First-principles data

1. solid Ir4F20, molecular crystal, space group P21/c, 2 formula units per primitive cell, hypothetical packing copied from the Rh analogue: rev-vdW-DF2 Ir-F bond length (avg.) 1.930 Å, shortest F···F contact between neighboring molecules 2.85 Å, shortest Ir···F contact between neighbouring molecules 3.55 Å